We ran HSE06 on Rb₂CuCrI₆ (P3̄m1) and found that its computed energy band gap is 1.38 eV.
We ran PBEsol on Y₂RuZnC (P4/mmm) (-1% biaxial strain in the (100) plane) and found that its volume per atom is 18.1 Å³ per atom.